Task: estimate the DFT-r2SCAN result for orthorhombic lanthanum yttrium oxide.
Answer: bulk elastic modulus 144 GPa

Q: What does DFT-r2SCAN give for HfSn (P2₁3, #198)?
A: The formation energy is -0.29 eV/atom.

Task: estimate the r2SCAN+rVV10 result for BaAgO₂Cl (Fmmm, #69).
Answer: net spin moment 0.00 μ_B/atom

Task: estimate the r2SCAN+rVV10 result for beta-tin monosulfide (Cmcm, #63).
Answer: net spin moment 0.00 μ_B/atom

Q: What does DFT-HSE06 give for CuTaF₆ (I4/m, #87)?
A: The calculated Eg is 2.87 eV.

Task: estimate the DFT-r2SCAN result for OsAl2 (I4/mmm).
Answer: shear elastic modulus 157 GPa and elastic modulus (E) 376 GPa

Task: estimate the r2SCAN linear response, Monte Carlo result for chalcopyrite AgFeSe₂.
Answer: Néel temperature from linear-response theory 750 K

Task: estimate the r2SCAN+U result for FeTiO₄ (I4₁md, #109).
Answer: bulk elastic modulus 194 GPa